the gas-phase ligand exchange VOCl3 + SiH2Cl2 → VH(O)Cl2 + SiHCl3 by transition-state theory with Eckart tunneling on ωB97M-V//ωB97X-D3(BJ) (remark: not checked against measurements) => log₁₀ reaction probability per collision (100 °C, high-pressure limit) -19.7, log₁₀ reaction probability per collision (200 °C, high-pressure limit) -16.8, log₁₀ reaction probability per collision (300 °C, high-pressure limit) -14.8, log₁₀ reaction probability per collision (400 °C, high-pressure limit) -13.5
the gas-phase protolysis TaH2Cp2I + HI → TaHCp2I2 + H2 by transition-state theory with Eckart tunneling on ωB97M-V//ωB97X-D3(BJ) (remark: this method missed its lab check on rates) => log₁₀ reaction probability per collision (100 °C, high-pressure limit) -7.8, log₁₀ reaction probability per collision (200 °C, high-pressure limit) -6.9, log₁₀ reaction probability per collision (300 °C, high-pressure limit) -6.2, log₁₀ reaction probability per collision (400 °C, high-pressure limit) -5.8